Crystal	Symmetry	Functional	Result
K<sub>2</sub>Nd(NO<sub>3</sub>)<sub>5</sub>·2H<sub>2</sub>O	Fdd2	DFT-r2SCAN	mean K Bader volume 20.4 Å³; mean Nd Bader volume 15.5 Å³; mean N Bader volume 5.8 Å³; mean H Bader volume 1.9 Å³; mean O Bader volume 15.4 Å³
Na4Nd3TmS8	R-3m	DFT-r2SCAN	ΔE<sub>hull</sub> 8 meV/atom; density 4.14 g cm⁻³
Sn<sub>2</sub>CuMg<sub>3</sub>Y<sub>3</sub>	P-62m	DFT-r2SCAN	unscreened plasma frequency 1.45 eV; Fermi-surface rms average of v<sub>F</sub> 2.58 ×10⁵ m/s; ρ·λ 65.8 ×10⁻¹⁶ Ω m²; minimum plasma frequency 1.24 eV; Drude plasma energy (maximum over directions) 1.79 eV; resistivity × MFP along the best axis 48.4 ×10⁻¹⁶ Ω m²
C<sub>4</sub>H<sub>5</sub>CdN<sub>3</sub>O<sub>6</sub>	P2<sub>1</sub>/c	r2SCAN+rVV10	CB effective mass m<sub>n</sub>* within the layers 33 m_0; density-of-states mass of conduction electrons 11 m_0; conduction band effective density of states N<sub>c</sub> at 300 K 8.9e+20 per cm³; spacing of the two lowest CBs 0.00 eV; m<sub>h</sub>* 14 m_0; m<sub>h</sub>* (∥ layers) 13 m_0
Mn<sub>3</sub>Ge<sub>5</sub>Br<sub>16</sub>	Cm	r2SCAN+U+rVV10	distance between the nearest germanium and bromine atoms 2.63 Å; distance between the nearest manganese and bromine atoms 2.66 Å
UDy<sub>2</sub>K<sub>2</sub>Se<sub>6</sub>	C2/m	r2SCAN+rVV10	maximum atomic-sphere spin moment excluding 4f moments 1.99 μ_B
Zn<sub>2</sub>SrRb<sub>2</sub>S<sub>4</sub>	C2/m	r2SCAN+rVV10	Rb-site V<sub>zz</sub> -1.36 ×10²¹ V/m²; EFG asymmetry (Rb) 0.14; size of the Rb NMR quadrupolar coupling C<sub>Q</sub> 4.38 MHz; highest zero-field quadrupole resonance frequency of the Rb nuclei 2.20 MHz; Sr-site V<sub>zz</sub> 8.30 ×10²¹ V/m²; EFG asymmetry (Sr) 0.16
Mg2PdO4	Imma	r2SCAN+SOC	SOC-induced valence-band spin splitting 0.00 meV; valence-band spin-splitting coefficient α 0.00 eV Å; spin-orbit-induced spin splitting in the conduction band 0.00 meV; spin-splitting parameter α of the conduction band 0.00 eV Å
FeNi4Pt4	I4/mmm	DFT-r2SCAN	magnetic moment 0.89 μ_B/atom
Zr5In3	Cmmm	DFT-r2SCAN	n(Zr 4d) per atom summed over filled states 3.1; centroid of the occupied Zr 4d PDOS (E<sub>F</sub> = 0) -1.46 eV; n(In 5s) per atom summed over filled states 1.1; centroid of the occupied In 5s PDOS (E<sub>F</sub> = 0) -6.14 eV; n(In 5p) per atom summed over filled states 2.3; centroid of the occupied In 5p PDOS (E<sub>F</sub> = 0) -2.55 eV
SnZrMnO<sub>6</sub>	P4<sub>2</sub>nm	r2SCAN+U	Mn-site V<sub>zz</sub> -0.60 ×10²¹ V/m²; EFG asymmetry (Mn) 0.97; size of the Mn NMR quadrupolar coupling C<sub>Q</sub> 4.75 MHz; highest zero-field quadrupole resonance frequency of the Mn nuclei 1.26 MHz; Zr-site V<sub>zz</sub> 6.82 ×10²¹ V/m²; EFG asymmetry (Zr) 0.46
Ca2RuGa6	P-3m1	DFT-r2SCAN	N(E<sub>F</sub>) 0.30 per eV per atom
Bi<sub>2</sub>Ba<sub>6</sub>AsS	P2<sub>1</sub>/c	r2SCAN+rVV10	average Ba Bader charge 1.22 e; average Bi Bader charge -1.94 e; average As Bader charge -1.91 e; average S Bader charge -1.53 e
ZrAu4Ga2	R-3m	DFT-r2SCAN	calculated band-gap energy (incl. SOC) 0.00 eV
C<sub>3</sub>H<sub>8</sub>MnN<sub>2</sub>O<sub>6</sub>	Pna2<sub>1</sub>	r2SCAN+U+rVV10	a-axis electron effective mass 4.3 m_0; electron effective mass along b 7.2 m_0; electron effective mass along [001] 15 m_0
GaPd<sub>2</sub>Ba<sub>2</sub>	C2/c	DFT-r2SCAN	width of the photon-energy range with hyperbolic dispersion 0.00 eV; absorptive part ε<sub>2</sub> of the interband dielectric function averaged from 800 to 2500 nm 35
Sn<sub>7</sub>Sc<sub>3</sub>	Cmmm	DFT-r2SCAN	small-sphere absorption in water over the 400–700 nm range 12 μm²/μm³; small-sphere absorption in water over the 700–1350 nm range 3.3 μm²/μm³
In<sub>2</sub>Ir<sub>4</sub>EuGe<sub>4</sub>	I-42m	DFT-r2SCAN	bulk-to-shear modulus ratio 1.81; speed of longitudinal sound waves 4.76 km s⁻¹; shear sound velocity 2.69 km s⁻¹; Debye sound velocity v<sub>D</sub> 2.99 km s⁻¹; Debye temperature T<sub>D</sub> 333 K; minimum lattice thermal conductivity κ<sub>min</sub> 0.79 W m⁻¹ K⁻¹
AlIrMnTa	F-43m	r2SCAN shifted to the HSE06 gap	absorption coefficient at 589 nm from direct transitions 7.8 per μm; η<sub>max</sub> of an ideal 0.5 μm thick solar cell (direct transitions only) 12.1 %
BiRhLa<sub>3</sub>	Cmcm	r2SCAN+rVV10	mean La Bader volume 26.8 Å³; mean Rh Bader volume 31.2 Å³; mean Bi Bader volume 43.0 Å³
BaHo2CoO5	Pnma	r2SCAN+U	size of the Co NMR quadrupolar coupling C<sub>Q</sub> 99.2 MHz; highest zero-field quadrupole resonance frequency of the Co nuclei 20.6 MHz
InAu<sub>5</sub>Cu<sub>2</sub>	I4/mmm	DFT-r2SCAN	optical reflectivity R at 450 nm 55 %; optical reflectivity R at 550 nm 56 %; optical reflectivity R at 633 nm 77 %; optical reflectivity R at 650 nm 79 %
ScPSe2S2	P-1	r2SCAN+rVV10	CBM effective mass 0.96 m_0
Mn<sub>2</sub>Ca<sub>2</sub>Si<sub>2</sub>C	C2/m	DFT-r2SCAN	mean Ca Bader volume 13.3 Å³; mean Mn Bader volume 14.0 Å³; mean Si Bader volume 24.5 Å³; mean C Bader volume 16.5 Å³
VPS<sub>4</sub>	P-1	DFT-HSE06	calculated band-gap energy 2.37 eV
PbAgDy	P6<sub>3</sub>mc	DFT-r2SCAN	absorptive part ε<sub>2</sub> of the interband dielectric function averaged from 800 to 2500 nm 16
ZnAuZr<sub>2</sub>	Amm2	DFT-r2SCAN	interband contribution to ε<sub>2</sub> at 3 eV 11; interband contribution to ε<sub>2</sub> at 5 eV 6.1
NbRu<sub>2</sub>Si	P4/mmm	DFT-r2SCAN	shear modulus G 107 GPa; Young's modulus 283 GPa; Poisson's ratio (μ) 0.32; density 9.59 g cm⁻³; incompressibility K 267 GPa; universal anisotropy index (5G_V/G<sub>R</sub> + K<sub>V</sub>/K<sub>R</sub> − 6) 0.08
K2InCrBr6	P21/c	r2SCAN+U+rVV10	distance between the nearest chromium and bromine atoms 2.54 Å; distance between the nearest indium and bromine atoms 3.03 Å; distance between the nearest potassium and bromine atoms 3.27 Å
AgPtMg<sub>4</sub>	C2/m	DFT-r2SCAN	interband contribution to ε<sub>2</sub> at 3 eV 8.1; interband contribution to ε<sub>2</sub> at 5 eV 3.0
La2RhRuO8	P-1	DFT-r2SCAN	mean atomic volume 14.1 Å3/atom
VCrTlCl<sub>6</sub>	P-31c	r2SCAN+U+rVV10	valence band effective density of states N<sub>v</sub> at 300 K 3.2e+20 per cm³; separation of the two highest valence bands in the VBM spin channel 0.00 eV; energy spacing ΔE between the α- and β-spin valence-band tops 1.54 eV